Calculated properties

At the transition-state theory on r²SCAN+rVV10 (no better than guessing on published processes) level, the initial uptake of HfCl4 with no inhibitor on bare Cu(111) versus hydroxylated hexagonal La2O3(0001), with 10.0 OH per nm² (precursor at 10 Pa) (remark: this method missed its lab check on sticking probabilities; first steps on ideal surfaces, not a film's selectivity; the limits are for a further step that takes 1 s or no time; the slab has a lower form; this approach missed its lab check on selectivity; uptake on La2O3 may be too high) shows a lower estimate of log10 of the relative uptake rate, Cu(111) vs. La2O3, at T = 150 °C of -3.0, a lower estimate of log10 of the relative uptake rate, Cu(111) vs. La2O3, at T = 250 °C of -5.5, a lower estimate of log10 of the relative uptake rate, Cu(111) vs. La2O3, at T = 350 °C of -7.2, a maximum log10 ratio of uptake rates, Cu(111) over La2O3, at 150 °C (upper bound) of 0.0, a maximum log10 ratio of uptake rates, Cu(111) over La2O3, at 250 °C (upper bound) of 0.0 and a maximum log10 ratio of uptake rates, Cu(111) over La2O3, at 350 °C (upper bound) of 0.0.